Simulation summary

Formula	Symmetry	Theory	Mean Bader charge (Ti) [e]	Mean Bader charge (Co) [e]	Mean Bader charge (Zn) [e]	Mean Bader charge (B) [e]
titanium cobalt zinc boride (Ti2Co5ZnB2)	P4/mbm	r2SCAN	1.52	-0.40	0.03	-0.54